[dielectric-dependent range-separated hybrid r2SCAN] free-standing monolayer InSe (remark: such values missed their lab check): VBM relative to the vacuum level = -6.95 eV
[HSE] free-standing monolayer WSSe (Janus 2H) (remark: such values missed their lab check): VBM relative to the vacuum level = -5.82 eV
[r2SCAN+rVV10] Ge(111), with one Cl on each top Ge atom (remark: a thin slab's edges, which may be those of its other face): valence band maximum relative to vacuum = -6.13 eV, conduction-band minimum (CBM) referenced to vacuum = -5.42 eV
[r2SCAN+rVV10] Si(100)-(2×1), with one NH2 and one H on each dimer, and every NH2 on the same side of the row (remark: a thin slab's edges, which may be those of its other face): valence band maximum relative to vacuum = -4.46 eV, conduction-band minimum (CBM) referenced to vacuum = -3.20 eV
[dielectric-dependent range-separated hybrid r2SCAN] free-standing monolayer WS2 (2H) under 2% biaxial compression (remark: such values missed their lab check): VBM relative to the vacuum level = -6.36 eV
[r2SCAN+rVV10] β-Si3N4(0001) with 6.0 Cl and 6.0 NH per nm² (remark: a thin slab's edges, which may be those of its other face): valence band maximum relative to vacuum = -6.46 eV
[r2SCAN+rVV10] bare anatase TiO2(001) (remark: the real surface's reconstruction is left out; a thin slab's edges, which may be those of its other face): valence band maximum relative to vacuum = -6.82 eV, conduction-band minimum (CBM) referenced to vacuum = -4.43 eV
[HSE06//r2SCAN+rVV10] free monolayer of h-BN (remark: a thin slab's edges, which may be those of its other face): valence band maximum relative to vacuum = -6.57 eV
[r2SCAN+rVV10] bare α-Al2O3(1-102) (remark: a thin slab's edges, which may be those of its other face): valence band maximum relative to vacuum = -6.55 eV, conduction-band minimum (CBM) referenced to vacuum = -1.76 eV
[HSE06//r2SCAN+rVV10] bare GaN(10-10) (remark: a thin slab's edges, which may be those of its other face): valence band maximum relative to vacuum = -6.27 eV, conduction-band minimum (CBM) referenced to vacuum = -3.43 eV
[r2SCAN+rVV10 + SOC] free-standing monolayer SnS (puckered) (remark: such values missed their lab check): VBM relative to the vacuum level = -4.96 eV
[r2SCAN+rVV10] bare Si0.5Ge0.5(100), with buckled dimers (p(2×2)) (remark: one random arrangement of the alloy; a thin slab's edges, which may be those of its other face): valence band maximum relative to vacuum = -5.24 eV, conduction-band minimum (CBM) referenced to vacuum = -4.84 eV
[r2SCAN+rVV10] hydroxylated β-Ga2O3(010), with 5.8 terminal OH and 5.8 bridging OH per nm² (remark: a thin slab's edges, which may be those of its other face): valence band maximum relative to vacuum = -6.92 eV, conduction-band minimum (CBM) referenced to vacuum = -3.46 eV
[r2SCAN+rVV10] α-cristobalite SiO2(101) with 4.9 F per nm² (remark: a thin slab's edges, which may be those of its other face): valence band maximum relative to vacuum = -9.39 eV, conduction-band minimum (CBM) referenced to vacuum = -2.31 eV
[r2SCAN+rVV10] bare In0.5Ga0.5As(110) (remark: the alloy is an ordered stand-in; a thin slab's edges, which may be those of its other face): valence band maximum relative to vacuum = -5.14 eV, conduction-band minimum (CBM) referenced to vacuum = -4.00 eV